1. YPON2 (space group Pnma): r²SCAN V/N 9.5 Å³/atom
2. Ba3IrO5 (space group Pnnm): r²SCAN+rVV10 V/N 16.4 Å³/atom
3. CsAg (space group Pm-3m), (110) facet: r²SCAN surface energy γ 0.16 J/m^2
4. TiGe3N5 (space group Pnma): r²SCAN+rVV10 E_f -0.54 eV per atom